Calculated properties

- CaIn2Se4 (I422): r2SCAN + SOC valence spin splitting 16 meV, conduction spin splitting 22 meV
- SrCaAu2 (P4/mmm): r²SCAN resistivity times mean free path along worst axis 11.0 ×10⁻¹⁶ Ω m²
- rhombohedral LaRuPd2Al4 (R-3m): r²SCAN shear modulus 61.6 GPa, Young's modulus 154 GPa, Poisson ratio 0.25, density 6.51 g/cm³, hydrostatic bulk modulus 101 GPa, universal anisotropy index 0.67
- monoclinic Pb2O(SeO4) (C2/m): r²SCAN bulk over shear modulus 2.73, longitudinal sound speed 2.97 km/s, transverse sound speed 1.47 km/s, mean sound speed 1.65 km/s, Debye temperature 193 K, minimum lattice thermal conductivity 0.51 W/(m K)
- trigonal BaCeCu2Cl8 (P-3): r2SCAN + SOC valence spin splitting 0.00 meV, valence spin splitting coefficient α 0.00 eV Å, conduction spin splitting 0.00 meV, conduction spin splitting coefficient α 0.00 eV Å
- monoclinic VPd2Pt3 (P2_1/m): r²SCAN elastic constant (C44) 117 GPa, elastic constant (C55) 65.6 GPa, elastic constant (C66) 126 GPa, elastic constant (C15) 2.7 GPa, elastic constant (C25) 6.6 GPa, elastic constant (C35) 3.2 GPa
- cubic Y2NiIr (Fm-3m): r²SCAN reflectance (450 nm) 37 %, reflectance (550 nm) 38 %, reflectance (633 nm) 50 %, reflectance (650 nm) 51 %
- triclinic C16H16Cl2N4 (P-1): r2SCAN+rVV10 electron density of states mass 4.8 m_e, effective density of conduction states at 300 K 2.6e+20 per cm³, distance to the next conduction band 0.08 eV, hole mass 33 m_e, hole density of states mass 14 m_e, effective density of valence states at 300 K 1.3e+21 per cm³
- Mn2Pd8Sn (C2/m): r²SCAN (remark: metallic, and in good metals electrons carry most of the heat) bulk over shear modulus 3.03, longitudinal sound speed 4.65 km/s, transverse sound speed 2.23 km/s, mean sound speed 2.50 km/s, Debye temperature 300 K, minimum lattice thermal conductivity 0.82 W/(m K)
- cubic Cu6SnO8 (Fm-3m): r2SCAN+U formation energy -0.99 eV per atom
- orthorhombic Mg2H3F (Cmcm): r2SCAN + SOC valence spin splitting 0.00 meV, valence spin splitting coefficient α 0.00 eV Å, conduction spin splitting 0.00 meV, conduction spin splitting coefficient α 0.00 eV Å
- monoclinic CaMnB2O5 (P2_1/c): r2SCAN+U energy above hull 0.0 meV/atom, density 3.34 g/cm³
- tetragonal Sr2Mg4Ag3Zn (P-4m2): r²SCAN electrons per atom (filled shells, Ag 4d) 9.9, band centre from the Fermi level (filled shells, Ag 4d) -5.22 eV, electrons per atom (filled shells, Zn 3d) 10, band centre from the Fermi level (filled shells, Zn 3d) -7.42 eV
- tetragonal TaNb4Sb4 (I4/m): r²SCAN elastic constant (C16) 7.5 GPa
- tetragonal V2NiB2 (P4/mbm): r²SCAN plasma frequency 3.03 eV, rms Fermi velocity 2.16 ×10⁵ m/s, resistivity times mean free path 12.5 ×10⁻¹⁶ Ω m², lowest plasma frequency 2.95 eV, highest plasma frequency 3.06 eV, resistivity times mean free path along best axis 11.7 ×10⁻¹⁶ Ω m²
- monoclinic K2LaPuSe4 (P2/m): r2SCAN+rVV10 shifted to the HSE06 gap computed onset above band gap 0.31 eV, onset of direct absorption at 10 per μm 2.53 eV, direct absorption at 589 nm 0.00 per μm, efficiency of an ideal solar cell 0.5 μm thick by direct absorption 12.7 %